Simulation summary

compound; symmetry; method; volume [Å³/atom]
Ba2HgBi2; #72; DFT (r2SCAN); 40
MnNi5Fe2; #139; PET-OMat-S (machine-learned potential); 11